Hf₃VS₄Se₄ (Pm); BEEF-vdW (remark: doubtful: it includes the strain energy of another functional's geometry); formation enthalpy -1.27 eV/atom
AuAl (I4/mcm); r²SCAN+SOC (remark: doubtful: it includes the strain energy of another functional's geometry); formation enthalpy -0.36 eV/atom; vs experimental value: AuAl (phase not stated): formation enthalpy = -77.4 kJ/mol (assumed ordered)
NiPt₃O₈ (P3̄m1); r²SCAN+rVV10; formation enthalpy -0.68 eV/atom
Zn2Si2PSbAs2 (C2); PBEsol+D3(BJ); formation enthalpy -0.03 eV/atom
Mg₃FeO₄ (Pm3̄m); r2SCAN meta-GGA; formation enthalpy -2.55 eV/atom
W2Pt3Pd (Pmm2); DFT-LDA (remark: doubtful: it includes the strain energy of another functional's geometry); formation enthalpy -0.32 eV/atom
ZnInGeAs₃ (Cm); DFT (PBEsol); formation enthalpy -0.13 eV/atom
Pd2NiTe6 (P-31m); HSE06 hybrid DFT (remark: doubtful: it includes the strain energy of another functional's geometry); formation enthalpy -0.36 eV/atom
HfPt₃S₈ (C2/m); rVV10; formation enthalpy -0.71 eV/atom
W₂CoRuCu₃Ni (C2/m); HSE06 hybrid DFT (remark: doubtful); formation enthalpy 0.34 eV/atom
Zr₂SnWS₆Se₂ (Cm); r²SCAN+rVV10; formation enthalpy -1.09 eV/atom
Rh₂CoSb (I4/mmm); DFT (PBEsol); formation enthalpy -0.18 eV/atom
VMoMnFeAl (R3m); HSE06 hybrid DFT (remark: doubtful: it includes the strain energy of another functional's geometry); formation enthalpy 0.35 eV/atom
La₃Rh₂InGa₂ (Amm2); DFT (PBEsol); formation enthalpy -0.64 eV/atom
SrAl₂O₄ (C2); DFT (PBEsol); formation enthalpy -3.11 eV/atom; vs experimental value: SrAl2O4 (SOL-A): formation enthalpy = -559.4 kcal/mol (298 K)
Ba₂OHI (C2/m); DFT-LDA (remark: doubtful: it includes the strain energy of another functional's geometry); formation enthalpy -2.06 eV/atom
CsKPdH2 (I4mm); HSE06 hybrid DFT; formation enthalpy -0.31 eV/atom
In₃AlSbAs₃ (Amm2); r2SCAN meta-GGA; formation enthalpy -0.37 eV/atom
B₈As₃P₅ (Cm); r²SCAN+D4 (remark: doubtful: it includes the strain energy of another functional's geometry); formation enthalpy -0.34 eV/atom
Na2TiF6 (P-31m); MS0; formation enthalpy -3.27 eV/atom
HfNiGe (Pnma); r²SCAN+rVV10 (remark: doubtful: it includes the strain energy of another functional's geometry); formation enthalpy -0.79 eV/atom
AgAlS₂ (Pna2₁); optB88-vdW (remark: doubtful: it includes the strain energy of another functional's geometry); formation enthalpy -1.00 eV/atom
MnInSn (P4/mbm); r2SCAN meta-GGA (remark: doubtful: it includes the strain energy of another functional's geometry); formation enthalpy 0.04 eV/atom
CoRhNi2Cu3 (P21/m); PET-OMat-S (machine-learned potential); formation enthalpy 0.04 eV/atom